Simulation summary

DFT-r2SCAN run on orthorhombic gallium orthoniobate (GaNbO4) (space group Pnc2, #30), at 300 K finished: phonon frequency below which 50% of the heat is carried = 76 cm^-1, phonon frequency below which 90% of the heat is carried = 290 cm^-1
DFT-r2SCAN run on monoclinic Gd(SO4)Cl (space group P21/c, #14), at 300 K finished: phonon frequency below which 50% of the heat is carried = 50 cm^-1, phonon frequency below which 90% of the heat is carried = 190 cm^-1